r2SCAN+U predicts that monoclinic ordered W0.5Mo0.5O2 (space group #14) has a modulus of elasticity in shear of 99 GPa and a modulus of elasticity in tension of 259 GPa. r2SCAN+rVV10 gives orthorhombic Ni4La3 (space group #63) a modulus of elasticity in shear of 21 GPa and a modulus of elasticity in tension of 59 GPa.